Computed values

AgCd2AlO4 (I-4, No. 82) / r2SCAN meta-GGA / ρ: 6.12 g/cm³ / E_hull (compound itself excluded from the hull): 119 meV atom⁻¹ / cohesive energy per atom: 4.10 eV atom⁻¹
TiFe2Co2Ni(001) surface (P4/nmm, No. 129) / r2SCAN meta-GGA / surface energy σ: 2.56 J m-2
AgHfTe (P4/nmm, No. 129) / r2SCAN meta-GGA / ρ: 10.38 g/cm³ / E_hull (compound itself excluded from the hull): 275 meV atom⁻¹ / cohesive energy per atom: 4.12 eV atom⁻¹ / density of states at the Fermi level: 0.73 per eV per atom
Cs2NaLi4SbTe2 (P4/nmm), (001) surface / HSE06, as a correction to r2SCAN+rVV10 / HSE06-calculated ionization energy (IE): 1.30 eV / E_vac − E_CBM (HSE06, most stable face): -0.44 eV
Zr4Al4C7 (P-3m1) / r2SCAN meta-GGA / total magnetic moment per atom: 0.00 Bohr magnetons per atom
NiAl4GeO9(-211) surface (P-1, No. 2) / r2SCAN+U / surface energy σ: 1.67 J m-2
CsSi3BP4 (P21/m) / vdW-DF-cx / total magnetic moment per atom: 0.00 Bohr magnetons per atom
Ba4P2S(100) surface (I-42d, No. 122) / r2SCAN meta-GGA / r2SCAN E_ads(H2, molecular): -0.10 eV
NaSnP (R-3m, No. 166) / HSE06 hybrid DFT / computed smallest valence-to-conduction band separation at the same k-point: 0.66 eV
NaAg3Hg2Ge2S8 (P-4, No. 81) / r2SCAN meta-GGA / shear modulus: 13 GPa / Young's modulus of elasticity: 35 GPa
TmCuZn2O4(10-10) surface (P-3m1, No. 164) / r2SCAN meta-GGA / surface energy σ: 1.00 J m-2
In3AsSe6 (P-1), interstitial H / the study of a defect (r2SCAN+rVV10, against HSE06's band edges) / ΔHf of the defect at EF = E_VBM + Eg/2 in its most favorable growth limit: 1.07 eV
K2NaSiH3S2 (I4cm, No. 108) / r2SCAN meta-GGA / energy gain upon hole self-trapping: 0.90 eV / hole polaron level depth (ε_pol − E_VBM): 2.03 eV
Mo13N24 (P-6m2), anion: N / r2SCAN+rVV10 / hydrolysis reaction energy ΔE for NH3 generation: -0.80 eV per H₂O
NdAlO3 (Cmcm, No. 63) / HSE06 hybrid DFT (remark: 4f levels left out) / computed smallest valence-to-conduction band separation at the same k-point: 5.83 eV / computed electronic band gap Eg with SOC included: 5.83 eV
Li3In5O9 (Cm, No. 8), O vacancy (VO) / the study of a defect (r2SCAN, against HSE06's band edges) / formation energy of V_O at midgap in the O-poor limit: -0.89 eV
Sc4Ru7As6(211) surface (Im-3m, No. 229) / r2SCAN meta-GGA / surface energy σ: 1.69 J m-2
Zr4Ni4Sn3Sb (P-43m, No. 215) / r2SCAN meta-GGA / bulk modulus: 133 GPa
LiCu3Si (Cmcm), (001) surface / RPBE / adsorption energy of atomic nitrogen at the GGA-RPBE level: 0.49 eV
Li3Sr2Bi(10-17) surface (R-3m, No. 166) / r2SCAN+rVV10 / surface energy σ: 0.48 J m-2
Ca12TcIr11 (P-31m, No. 162) / r2SCAN meta-GGA / E_f: -0.35 eV atom⁻¹
Cs2BeO2 (I4/mmm) / r2SCAN meta-GGA / E_f: -1.86 eV atom⁻¹
Ac3AuSiSe7 (P6_3, No. 173) / r2SCAN+rVV10 / shear modulus: 29 GPa / Young's modulus of elasticity: 74 GPa
Pt2AuAl (P4/mmm) / r2SCAN meta-GGA / total magnetic moment per atom: 0.00 Bohr magnetons per atom